Simulation summary

compound, symmetry, case, theory, result
NbVGeC, P-3m1, -, r²SCAN, "phonon-limited resistivity at 300 K along the best direction in r2SCAN, with any correction for spin-orbit coupling 27.25 μΩ cm"
Cd2ZnSe2S, Cm, temperature: 300, HSE, lattice thermal conductivity in its best direction at 300 K by the Boltzmann equation in HSE06 8.30 W/(m K); mean lattice thermal conductivity with one isotope of each element at 300 K by the Boltzmann equation in HSE06 8.01 W/(m K); share of the heat-carrying phonons' scattering that is by four-phonon collisions at 300 K by the Boltzmann equation in HSE06 16.7 %; free path beyond which half of the heat is carried at 300 K by the Boltzmann equation in HSE06 193.5 nm; lattice thermal conductivity along a at 300 K by the Boltzmann equation in HSE06 8.28 W/(m K); lattice thermal conductivity along b at 300 K by the Boltzmann equation in HSE06 8.13 W/(m K)
Sn2Te3, "R-3m, No. 166", -, optB86b-vdW, net magnetic moment 0.00 μB/atom
epsilon-vanadium oxyphosphate, "Cc, No. 9", (010) facet, r²SCAN, surface energy 0.93 J/m2